DFT results

With PBEsol (partly with r²SCAN force constants) + T-matrix and Boltzmann transport, we obtain for Be on Si's site in 4H-SiC (P63mc) (4H polytype, hexagonal (h) Si site, charge -2, no free-carrier scattering, 1e20 defects/cm³) (remark: the same calculation in r2SCAN missed its lab check on dopants that give free carriers; the change in the bonds probably reaches beyond the atoms calculated) an average inverse relaxation time for phonon-defect scattering at 2 THz (mass term only) of 0.036 ns⁻¹, an average inverse relaxation time for phonon-defect scattering at 3 THz (mass term only) of 0.18 ns⁻¹, an average inverse relaxation time for phonon-defect scattering at 4 THz (mass term only) of 0.57 ns⁻¹, an average inverse relaxation time for phonon-defect scattering at 6 THz (mass term only) of 3.0 ns⁻¹, an average inverse relaxation time for phonon-defect scattering at 8 THz (mass term only) of 12 ns⁻¹ and an average inverse relaxation time for phonon-defect scattering at 12 THz (mass term only) of 74 ns⁻¹.

With HSE06 (partly with r²SCAN force constants) + T-matrix and Boltzmann transport, we obtain for Li on Ga's site in zinc-blende GaAs (F-43m) (charge -2, no free-carrier scattering, 1e20 defects/cm³) (remark: the same calculation in r2SCAN missed its lab check on dopants that give free carriers; the change in the bonds probably reaches beyond the atoms calculated; from a small supercell, whose images affect the defect strongly) an average inverse relaxation time for phonon-defect scattering at 0.5 THz (mass term only) of 0.0082 ns⁻¹, an average inverse relaxation time for phonon-defect scattering at 1 THz (mass term only) of 0.14 ns⁻¹, an average inverse relaxation time for phonon-defect scattering at 1.5 THz (mass term only) of 0.84 ns⁻¹, an average inverse relaxation time for phonon-defect scattering at 2 THz (mass term only) of 4.4 ns⁻¹, an average inverse relaxation time for phonon-defect scattering at 3 THz (mass term only) of 39 ns⁻¹ and an average inverse relaxation time for phonon-defect scattering at 4 THz (mass term only) of 20 ns⁻¹.